Simulation summary

Task: estimate the DFT-PBEsol result for Zn2PtY3 in P-3m1.
Answer: volume 21.2 Å³/atom